First-principles data

When Hf3Zr3CN5 [P2/m] is calculated with DFT-PBEsol, the lattice parameter a is 5.581 angstrom, the unit-cell parameter b is 3.212 angstrom, the lattice parameter c is 7.856 angstrom, the mass density is 10.51 g/cm^3, the mean NN distance is 2.254 angstrom and the angle β between the conventional lattice vectors a and c is 90.20 deg.

When ordered Ti0.5Zr0.5N [P-6m2] is calculated with MACE-MPA-0 (machine-learned potential), the atomic volume is 10.8 Å^3/atom.

When cubic lanthanum aluminum oxide [Pm-3m] (+3% uniaxial strain along [110], other dimensions held) is calculated with WC, the average electron effective mass is 0.57 m_0.

When perovskite-type RbNbO3 [Amm2] is calculated with DFT-PBEsol, the enthalpy of formation is -2.54 eV/atom.

When indium niobate [Cmmm] (-1% biaxial strain in the (001) plane) is calculated with HSE06@PBE, the calculated Eg is 4.13 eV.

We ran DFT-PBEsol on In2GaPAs2 [Cm] (+2% biaxial strain in the (001) plane, other dimensions held) (remark: doubtful: the gap is so narrow that the bands may be crossed or inverted) and found that its calculated minimum vertical band gap is 0.051 eV.

We ran CHGNet 0.3.0 (machine-learned potential) on Sr3FeWO7 [I4mm] and found that its atomic volume is 14.2 Å^3/atom.

We ran PET-OMat-S (machine-learned potential) on TaNbN2 [P-6] and found that its bulk modulus B is 293 GPa.

We ran r2SCAN+D3(BJ) on MgSnO2 [P4mm] (at 2 GPa) and found that its atomic volume is 16.0 Å^3/atom.

When CuCo2Ni [P-6m2] is calculated with PET-OMat-S (machine-learned potential), the bulk modulus B is 186 GPa.

When Pt4HfSi3 [Pm] is calculated with DFT-PBEsol, the average distance from the Hf site to its 8 nearest neighbors is 2.793 angstrom.

When scandium aluminate [R-3] (R3 order with 64% unlike pairs) is calculated with SevenNet-0 (machine-learned potential), the bulk modulus B is 193 GPa. Experimentally, ScAlO3 (orthorhombic perovskite, Pnma) has a bulk modulus of 232 GPa (298 K).